Simulation summary

A neutral O vacancy in ZnBe3O4 in I-42m (O-rich) was studied in r²SCAN, where its formation energy equals 6.00 eV.
A V_{O}× center in barium tungsten oxide (Ba2WO5) in Pnma (site 4a at 0 0 0, O-rich) was studied in r²SCAN, where its formation energy equals 5.61 eV.
Within r²SCAN, a neutral B vacancy in MoB in I41/amd (B-rich) is found to have a formation energy of 1.07 eV.
A V_{Ta}× center in Ta-Nb compound TaNb15 in Cmmm (Ta-rich) was studied in r²SCAN, where its formation energy equals 2.72 eV.